CH3 adsorbed on Al-terminated θ-CuAl2(001) precovered with 2.2 hfac per nm², 1.83 nm² cell, hfac: hexafluoroacetylacetonate / rev-vdW-DF2 (remark: this method missed its lab check on clean surfaces; the surface itself rearranges; the layer rearranges into a lower form than its reference; the search may have missed a lower arrangement of the layer; the clean surface's cell may differ in width) / change in adsorption energy relative to the clean surface (positive = weaker binding): 0.04 eV
MoF5 on CO-precovered Mo(110) (10.7 CO/nm²), 1.12 nm² surface supercell / RPBE//rev-vdW-DF2 (remark: the same calculation in rev-vdW-DF2 missed its lab check on clean surfaces; an adsorbed state may be short-lived; it may split as it lands; it binds differently on the clean surface) / change in adsorption energy relative to the clean surface (positive = weaker binding): 3.43 eV
Rh(CH3C(O)CHC(CH2)O)(acac)2 adsorbed on Rh(111) precovered with 23.5 B per nm², 1.57 nm² cell, acac: acetylacetonate / r²SCAN+rVV10//rev-vdW-DF2 (remark: the same calculation in rev-vdW-DF2 missed its lab check on clean surfaces; the surface itself rearranges; the layer rearranges into a lower form than its reference; the search may have missed a lower arrangement of the layer; the slab's lower magnetic state isn't used) / change in adsorption energy relative to the clean surface (positive = weaker binding): -0.03 eV
BH3 adsorbed on Ru(0001) precovered with hexafluoroacetylacetonate at 1.3 per nm², 1.59 nm² cell, hfac: hexafluoroacetylacetonate / r²SCAN+rVV10//rev-vdW-DF2 (remark: the same calculation in rev-vdW-DF2 missed its lab check on clean surfaces; the clean surface's cell may differ in width) / change in adsorption energy relative to the clean surface (positive = weaker binding): -0.06 eV
SiHCl2 adsorbed on Si-terminated IrSi(011) (axes b < a < c) precovered with 4.4 PF3 per nm², 1.57 nm² surface supercell / rev-vdW-DF2 (remark: this method missed its lab check on clean surfaces; an adsorbed state may be short-lived) / change in adsorption energy relative to the clean surface (positive = weaker binding): 1.49 eV
Al(CH3)2Cl adsorbed on Al-terminated Al3Ti(110) precovered with 3.6 N(CH3)2 per nm², 1.4 nm² cell / optB88-vdW//rev-vdW-DF2 (remark: the same calculation in rev-vdW-DF2 missed its lab check on clean surfaces; an adsorbed state may be short-lived; an adsorbate has partly split; it binds differently on the clean surface) / change in adsorption energy relative to the clean surface (positive = weaker binding): 0.32 eV
atomic H adsorbed on Si-terminated tetragonal MoSi2(112) precovered with 1.8 C6H6 per nm², 1.65 nm² cell / optB88-vdW//rev-vdW-DF2 (remark: the same calculation in rev-vdW-DF2 missed its lab check on clean surfaces; an adsorbed state may be short-lived; the clean surface's cell may differ in width) / change in adsorption energy relative to the clean surface (positive = weaker binding): 0.16 eV
SiH2I2/C54-TiSi2(111) (Si termination, F precoverage 15.4 nm⁻²), 1.36 nm² surface supercell / RPBE//rev-vdW-DF2 (remark: the same calculation in rev-vdW-DF2 missed its lab check on clean surfaces; the surface itself rearranges; the layer rearranges into a lower form than its reference; a pose with a barely broken bond is lower; an adsorbed state may be short-lived; it may split as it lands; the layer has a lower arrangement that the search missed; may include a further rebuilding of the surface; it binds differently on the clean surface) / change in adsorption energy relative to the clean surface (positive = weaker binding): -0.11 eV
atomic H adsorbed on Al-terminated RuAl(100) precovered with 1.9 dmbd per nm², 1.61 nm² cell, dmbd: 2,3-dimethylbutadiene / RPBE//rev-vdW-DF2 (remark: the same calculation in rev-vdW-DF2 missed its lab check on clean surfaces; the clean surface's cell may differ in width) / change in adsorption energy relative to the clean surface (positive = weaker binding): 0.04 eV
HCOO on Ir(111) in the presence of preadsorbed Cp (1.9 × 10¹⁴ cm⁻²), 1.61 nm² surface supercell / RPBE//rev-vdW-DF2 (remark: the same calculation in rev-vdW-DF2 missed its lab check on clean surfaces; the layer has a lower arrangement that the search missed; the clean surface's cell may differ in width) / change in adsorption energy relative to the clean surface (positive = weaker binding): 0.26 eV
Si2Cl6 adsorbed on Ni/Si-terminated NiSi(111) precovered with 1.9 (Cp) per nm², 1.54 nm² cell / r²SCAN+rVV10//rev-vdW-DF2 (remark: the same calculation in rev-vdW-DF2 missed its lab check on clean surfaces; the clean surface's cell may differ in width) / change in adsorption energy relative to the clean surface (positive = weaker binding): -0.12 eV
SiH3Cl adsorbed on Si-terminated TaSi2(10-12) precovered with 11.8 Si per nm², 1.53 nm² cell / rev-vdW-DF2 (remark: this method missed its lab check on clean surfaces; it may split as it lands; it binds differently on the clean surface) / change in adsorption energy relative to the clean surface (positive = weaker binding): 0.53 eV
AlH(CH3)* on Al/Rh-terminated RhAl(110) precovered with 3.0 CH2CHCH2/nm², 1.01 nm² surface supercell / rev-vdW-DF2 (remark: this method missed its lab check on clean surfaces; a bond is so stretched that an adsorbate may be little more than its pieces) / change in adsorption energy relative to the clean surface (positive = weaker binding): 0.28 eV
HCl/Si-terminated NiSi2(111) with an Ni precoverage of 15.6 nm⁻², 1.15 nm² surface supercell / rev-vdW-DF2 (remark: this method missed its lab check on clean surfaces; it binds differently on the clean surface) / change in adsorption energy relative to the clean surface (positive = weaker binding): -0.21 eV
PF3 on the Si-terminated PtSi(011) surface (axes b < a < c) with a precoverage of 10.1 Si per nm², 1.58 nm² surface supercell / optB88-vdW//rev-vdW-DF2 (remark: the same calculation in rev-vdW-DF2 missed its lab check on clean surfaces; it binds differently on the clean surface) / change in adsorption energy relative to the clean surface (positive = weaker binding): 0.10 eV
Ni(CH2CHCH2)2 adsorbed on Ni-terminated δ-Ni2Si(100) (axes b < a < c) precovered with 7.6 H per nm², 1.05 nm² surface supercell / rev-vdW-DF2 (remark: this method missed its lab check on clean surfaces; it binds differently on the clean surface) / change in adsorption energy relative to the clean surface (positive = weaker binding): 0.67 eV
Al(CH3)2 on Al/Ir-terminated IrAl(110) with 7.8 preadsorbed Cl atoms/nm², 1.02 nm² surface supercell / rev-vdW-DF2 (remark: this method missed its lab check on clean surfaces; it binds differently on the clean surface) / change in adsorption energy relative to the clean surface (positive = weaker binding): 0.31 eV
SiH2Cl/CoSi2(111) (Si-terminated) with 3.4 EtCp/nm² preadsorbed, 1.49 nm² surface supercell / RPBE//rev-vdW-DF2 (remark: the same calculation in rev-vdW-DF2 missed its lab check on clean surfaces; the layer has a lower arrangement that the search missed; the clean surface's cell may differ in width) / change in adsorption energy relative to the clean surface (positive = weaker binding): 0.95 eV